First-principles data

compound & space group & theory & computed energy gap [eV] \\
\hline
C8H7NS2 & P2_1 & rVV10 & 1.10 \\